Simulation summary

PrB2C2 (P4/mbm, #127) was studied in r2SCAN meta-GGA, where its total e–ph coupling constant equals 0.43, its share of the total EPC constant due to the three lowest-frequency phonon branches equals 12 %, its superconducting transition temperature neglecting 4f magnetic moments equals 0.97 K, its anisotropic superconducting Tc neglecting 4f magnetic moments equals 1.1 K, its superconducting transition temperature from the McMillan equation without 4f moments equals 1.2 K and its critical temperature Tc from the Allen–Dynes formula with the 4f electrons treated as nonmagnetic equals 1.3 K.

SrSnP (P4/nmm) was studied in PBEsol+SOC, where its SC transition temperature (mu star = 0.10) equals 0.80 K and its SC transition temperature (mu star = 0.16) equals 0.20 K.